{"formula": "rock-salt magnesium oxide", "case": "vacancy-boron pair (V_Mg–B_Mg), in the q = -1 charge state", "xc": "r2SCAN meta-GGA", "mean Bader charge on 2 O atoms at 3.6 Å from the defect centre [e]": -1.64, "mean Bader charge on 2 Mg atoms at 4.1 Å from the defect centre [e]": 1.67, "Mg Bader charge (one atom, 4.3 Å from the defect center) [e]": 1.66, "Mg Bader charge (one atom, 4.6 Å from the defect center) [e]": 1.67}
{"formula": "bare Pt(111)", "case": "O atom (bonded to Ru) of intact adsorbed RuO4, coverage 0.94 per nm²", "xc": "r2SCAN on r2SCAN+rVV10 geometries", "remark": "a charge-transfer final state, so the main line may lie higher", "q_Bader(O) with the core hole (hole charge included) [e]": -0.49, "increase in the adsorbate's Bader electron population with the core hole (an overestimate of the charge transfer)": 0.96}
{"formula": "α-Al2O3", "sg": "R-3c", "case": "N on O's site next to Zr on Al's site, charge 0", "xc": "r2SCAN meta-GGA", "O Bader charge (one atom, 3.5 Å from the defect center) [e]": -1.68, "O Bader charge (one atom, 3.6 Å from the defect center) [e]": -1.68}
{"formula": "rhombohedral lanthanum aluminate", "case": "vacancy-nitrogen pair (V_Al–N_O), in the q = +2 charge state", "xc": "r2SCAN meta-GGA", "mean Bader charge on 2 O atoms at 1.7 Å from the defect centre [e]": -0.75, "O Bader charge (one atom, 2.5 Å from the defect center) [e]": -1.44, "O Bader charge (one atom, 2.6 Å from the defect center) [e]": -1.45, "Al Bader charge (one atom, 2.6 Å from the defect center) [e]": 2.48, "mean Bader charge on 2 O atoms at 2.8 Å from the defect centre [e]": -1.56, "mean Bader charge on 4 La atoms at 2.9 Å from the defect centre [e]": 2.15}
{"formula": "monoclinic hafnium oxide", "case": "silver incorporated on the hafnium sublattice, charge +1, atom: O with 3 Hf at 2.06 to 2.12 Å, 2.8 Å from the defect", "xc": "r2SCAN meta-GGA", "ground-state Bader charge of O [e]": -1.29, "defect-induced change in the Bader charge on oxygen [e]": 0.06}
{"formula": "monoclinic zirconia", "case": "oxygen-hafnium pair (O_i–Hf_Zr), charge +2, atom: O with 2 O at 1.47 to 1.50 Å and 2 Zr at 2.29 to 2.60 Å, part of the defect", "xc": "r2SCAN meta-GGA", "ground-state Bader charge of O [e]": -0.16}
{"formula": "alpha-quartz GeO2", "sg": "P3121", "case": "P on Ge's site next to a vacancy of O, charge -1", "xc": "r2SCAN meta-GGA", "remark": "the vacancy's electrons may be shared out unevenly", "O Bader charge (one atom, 0.1 Å from the defect center) [e]": -1.51, "mean Bader charge on 2 O atoms at 2.5 Å from the defect centre [e]": -1.44, "O Bader charge (one atom, 2.8 Å from the defect center) [e]": -1.42, "Bader charge of one Ge atom 2.8 Å from the defect center (lower value of the 2 types at that distance) [e]": 1.93, "Bader charge of one Ge atom 2.8 Å from the defect center (higher value of the 2 types at that distance) [e]": 2.53, "Ge Bader charge (one atom, 2.9 Å from the defect center) [e]": 1.41}
{"formula": "hexagonal lanthanum oxide", "sg": "P-3m1, trigonal", "case": "zirconium-strontium pair (Zr_La–Sr_La), in the q = 0 charge state", "xc": "r2SCAN meta-GGA", "O Bader charge (one atom, 1.3 Å from the defect center) [e]": -1.36, "O Bader charge (one atom, 1.7 Å from the defect center) [e]": -1.37, "mean Bader charge on 2 O atoms at 2.9 Å from the defect centre [e]": -1.36, "mean Bader charge on 2 O atoms at 3.1 Å from the defect centre [e]": -1.39, "La Bader charge (one atom, 3.2 Å from the defect center) [e]": 2.09, "mean Bader charge on 2 O atoms at 3.5 Å from the defect centre [e]": -1.45}
{"formula": "HZO (HfZrO4)", "sg": "Pc, monoclinic", "case": "lanthanum-carbon pair (La_Zr–C_O), polar o-phase, (001) planes stacked Hf/Zr/Hf/Zr, q = -1, O site with 2 × d(Hf–O) of 2.13–2.25 Å and 2 × d(Zr–O) of 2.13–2.26 Å", "xc": "r2SCAN meta-GGA", "mean Bader charge on 2 O atoms at 2.4 Å from the defect centre [e]": -1.33, "Hf Bader charge (one atom, 2.6 Å from the defect center) [e]": 2.48, "Zr Bader charge (one atom, 2.6 Å from the defect center) [e]": 2.49, "O Bader charge (one atom, 2.7 Å from the defect center) [e]": -1.36, "Bader charge of one O atom 2.8 Å from the defect center (lower value of the 2 types at that distance) [e]": -1.31, "Bader charge of one O atom 2.8 Å from the defect center (higher value of the 2 types at that distance) [e]": -1.20}
{"formula": "W(110)-(2×1)-O (θ = 1/2, 3-fold hollow sites)", "case": "surface O atom (bonded to 3 W, and to Hf of the adsorbate; 0.1 Å above the adsorbate-free surface's top heavy atom; one of 2 alike) beside the adsorbed product of the step Hf(NMe2)4 → Hf(NMe2)3* + NMe2*, θ = 0.88 nm⁻²", "xc": "r2SCAN on r2SCAN+rVV10 geometries", "remark": "the product may have lower forms", "ground-state Bader charge of O [e]": -1.24, "q_Bader(O) with the core hole (hole charge included) [e]": -0.82, "peak-to-peak variation of the initial-state oxygen 1s shift among like atoms [eV]": 0.28}
{"formula": "tetragonal hafnium silicate (HfSiO4)", "sg": "I41/amd, tetragonal", "case": "hydrogen-phosphorus pair (H_i–P_Si), in the q = -2 charge state", "xc": "r2SCAN meta-GGA", "O Bader charge (one atom, 4.1 Å from the defect center) [e]": -1.46, "O Bader charge (one atom, 4.3 Å from the defect center) [e]": -1.47, "Hf Bader charge (one atom, 5.1 Å from the defect center) [e]": 2.68}
{"formula": "(101) surface of α-cristobalite SiO2 with a single-silanol density of 4.9 nm⁻²", "case": "surface O atom (bonded to Si, and to V of the adsorbate; 0.3 Å below the adsorbate-free surface's top heavy atom) beside the adsorbed product of the step O-H* + V(NMe2)4 → O-V(NMe2)3* + HNMe2, θ = 0.61 nm⁻²", "xc": "r2SCAN on r2SCAN+rVV10 geometries", "remark": "the product may have lower forms", "ground-state Bader charge of O [e]": -1.44, "q_Bader(O) with the core hole (hole charge included) [e]": -0.84}
{"formula": "hydroxylated wurtzite ZnO(0001), with 5.6 bridging OH per nm²", "case": "surface O atom (bonded to H and 2 Zn; donating an H bond to O; 0.2 Å above the adsorbate-free surface's top heavy atom) beside the adsorbed product of the step OH* + HCOOH → O2CH* + H2O, coverage 0.92 per nm²", "xc": "r2SCAN on r2SCAN+rVV10 geometries", "remark": "the slab has an unscreened polarization field; the product may have lower forms", "ground-state Bader charge of O [e]": -1.29, "q_Bader(O) with the core hole (hole charge included) [e]": -0.80}
{"formula": "beta-gallium oxide", "sg": "C2/m, monoclinic", "case": "gold incorporated on the gallium sublattice, charge -2, on the Ga site with 6 O at 1.94 to 2.07 Å, atom: O with 2 Ga at 1.86 to 1.88 Å and 1 Au at 2.04 Å, 2.0 Å from the defect", "xc": "r2SCAN meta-GGA", "ground-state Bader charge of O [e]": -1.17, "defect-induced change in the Bader charge on oxygen [e]": 0.13}
{"formula": "sandwich of non-crystalline HfO2 between tungsten (110) slabs enriched in oxygen by 6.2 atoms per nm²", "case": "O atom (bonded to 4 Hf at 2.08 to 2.50 Å; 2.6 Å from the defect's centre; 3.7 Å into the amorphous HfO2 from the electrode's outer plane) at interstitial O (1.4 Å outside the electrode's outer plane) in a stack", "xc": "r2SCAN meta-GGA", "remark": "one small model of the interface; the stack has a lower, rebuilt form", "ground-state Bader charge of O [e]": -1.35, "number of screening electrons drawn onto the core-hole atom in states within roughly 1 eV of the Fermi energy": 0.00}
{"formula": "clean Cu(111) surface", "case": "O atom (bonded to C; O-C 1.17 Å; one of 6 alike) of intact adsorbed Co2(CO)8, θ = 1.14 nm⁻²", "xc": "r2SCAN on r2SCAN+rVV10 geometries", "remark": "at best metastable, as a reacted form is lower", "ground-state Bader charge of O [e]": -1.13, "q_Bader(O) with the core hole (hole charge included) [e]": -0.75, "increase in the adsorbate's Bader electron population with the core hole (an overestimate of the charge transfer)": 0.96, "peak-to-peak variation of the initial-state oxygen 1s shift among like atoms [eV]": 0.17}
{"formula": "excess oxygen atom in a-TiN", "case": "in one simulation cell, at the energetically most favorable site, 1.94, 1.94 and 2.01 Å from neighboring Ti atoms", "xc": "r2SCAN meta-GGA", "remark": "a most stable site has a host atom moved to another place, and a lower one may have been missed; a learned potential made the glass", "AIM charge of O [e]": -1.29, "partial atomic volume Ω_O (rough estimate) [Å3]": 1.1, "max. displacement u_max of the host atoms (reached by Ti) [angstrom]": 3.98}
{"formula": "hydroxylated rutile SnO2(110), with 4.7 terminal OH and 4.7 bridging OH per nm²", "case": "surface O atom (bonded to H and Sn, and to Ga of the adsorbate; donating an H bond to O; 0.1 Å above the adsorbate-free surface's top heavy atom) beside the adsorbed product of the step O-GaEt2* + H2O → O-GaEt(OH)* + C2H6 (earlier: GaEt3 binds at O-H and loses Et as C2H6), coverage 0.78 per nm²", "xc": "r2SCAN on r2SCAN+rVV10 geometries", "remark": "the product may have lower forms", "ground-state Bader charge of O [e]": -1.29, "q_Bader(O) with the core hole (hole charge included) [e]": -0.83}
{"formula": "bixbyite-phase In2O3(111) after hydroxylation, with 3.4 OH/nm² in bridging positions", "case": "O atom (in CH4GaO; bonded to H and Ga; accepting an H bond from O) of the adsorbed product of the step O-GaMe2* + H2O → O-GaMe(OH)* + CH4 (earlier: GaMe3 binds at O-H and loses Me as CH4), θ = 0.56 nm⁻²", "xc": "r2SCAN on r2SCAN+rVV10 geometries", "remark": "the product may have lower forms", "ground-state Bader charge of O [e]": -1.33, "q_Bader(O) with the core hole (hole charge included) [e]": -0.81, "increase in the adsorbate's Bader electron population with the core hole (an overestimate of the charge transfer)": 0.18}
{"formula": "am-InGaZnO4 with a surface OH concentration of 6.9 per nm²", "case": "surface O atom (bonded to H and Ga, and to Zn of the adsorbate; donating an H bond to O; level with the adsorbate-free surface's top heavy atom) beside intact adsorbed ZnEt2, θ = 0.43 nm⁻²", "xc": "r2SCAN on r2SCAN+rVV10 geometries", "remark": "one small patch, and a learned potential made the glass; the surface is metastable, as it has a lower form", "ground-state Bader charge of O [e]": -1.30, "q_Bader(O) with the core hole (hole charge included) [e]": -0.86}
{"formula": "MoSi2", "sg": "I4/mmm", "case": "O migration by the interstitial mechanism, at the highest saddle for diffusion in three dimensions, O next to 2 Si", "xc": "r2SCAN meta-GGA", "partial charge on oxygen from Bader analysis [e]": -1.72, "oxygen atomic volume V from Bader partitioning [Å3]": 9.1}
{"formula": "hexagonal rhenium (Re)", "sg": "P63/mmc, hexagonal", "case": "O trapped at a vacancy, O coordinated by 3 Re", "xc": "r2SCAN meta-GGA", "partial charge on oxygen from Bader analysis [e]": -1.01, "oxygen atomic volume V from Bader partitioning [Å3]": 9.2}
{"formula": "Ge(100)-(2×1), with one OH and one H on each dimer, and every OH on the same side of the row", "case": "O atom (bonded to 2 Ge of the surface) of reacted O3 (split into O (on Ge) and O2 (on Ge)), coverage 0.78 per nm²", "xc": "r2SCAN on r2SCAN+rVV10 geometries", "remark": "other products may be lower", "ground-state Bader charge of O [e]": -1.24, "q_Bader(O) with the core hole (hole charge included) [e]": -0.76, "increase in the adsorbate's Bader electron population with the core hole (an overestimate of the charge transfer)": 0.51}
{"formula": "Cu2O", "sg": "Pn-3m", "case": "Mg on Cu's site next to Mg on Cu's site, charge +2", "xc": "r2SCAN meta-GGA", "mean Bader charge on 2 O atoms at 1.6 Å from the defect centre [e]": -1.31, "mean Bader charge on 2 O atoms at 2.5 Å from the defect centre [e]": -1.22, "Cu Bader charge (one atom, 2.8 Å from the defect center) [e]": 0.50, "Cu Bader charge (one atom, 3.0 Å from the defect center) [e]": 0.52, "Bader charge of one Cu atom 3.4 Å from the defect center (lower value of the 2 types at that distance) [e]": 0.39, "Bader charge of one Cu atom 3.4 Å from the defect center (higher value of the 2 types at that distance) [e]": 0.51}